DFT results

Within Boltzmann equation in r2SCAN+U, with Ni's mass set to 235, Ni2Ge3O8 (C2/m) (temperature: 300, grain: 50, mass of: Ni, mass: 235.0) (remark: without scattering by spins) is found to have a Tr(κph)/3 at T = 300 K from the phonon Boltzmann equation at the r2SCAN+U level, with one atomic species assigned a different mass of 13.64 W m-1 K-1, a phonon thermal conductivity κph in the best heat-conducting direction at 300 K with the mass of one atomic species altered (Boltzmann transport, r2SCAN with a Hubbard U correction) of 16.37 W m-1 K-1, a κ_lat along the lowest-conductivity axis (T = 300 K, BTE, r²SCAN+U, mass of one atomic species changed) of 11.74 W m-1 K-1, a r²SCAN+U Boltzmann-transport phonon thermal conductivity anisotropy factor (maximum/minimum) at 300 K with one element's atomic mass altered of 1.39, a directionally averaged lattice thermal conductivity of the isotopically pure crystal at 300 K from the Boltzmann transport equation using r²SCAN+U, with an altered atomic mass for one element of 14.24 W m-1 K-1 and a r²SCAN+U phonon BTE thermal conductivity in the a direction at 300 K with a modified mass for one atomic species of 11.83 W m-1 K-1. Within Boltzmann equation in r2SCAN+U, with Ca's mass set to 24.3, Ca₂VO₃ (P3̄m1, #164) (temperature: 300, grain: 20, mass of: Ca, mass: 24.3) (remark: without scattering by spins) is found to have a Tr(κph)/3 at T = 300 K from the phonon Boltzmann equation at the r2SCAN+U level, with one atomic species assigned a different mass of 28.18 W m-1 K-1, a phonon thermal conductivity κph in the best heat-conducting direction at 300 K with the mass of one atomic species altered (Boltzmann transport, r2SCAN with a Hubbard U correction) of 32.12 W m-1 K-1, a κ_lat along the lowest-conductivity axis (T = 300 K, BTE, r²SCAN+U, mass of one atomic species changed) of 20.29 W m-1 K-1, a r²SCAN+U Boltzmann-transport phonon thermal conductivity anisotropy factor (maximum/minimum) at 300 K with one element's atomic mass altered of 1.58, a directionally averaged lattice thermal conductivity of the isotopically pure crystal at 300 K from the Boltzmann transport equation using r²SCAN+U, with an altered atomic mass for one element of 29.38 W m-1 K-1 and a r²SCAN+U phonon BTE thermal conductivity in the a direction at 300 K with a modified mass for one atomic species of 32.12 W m-1 K-1.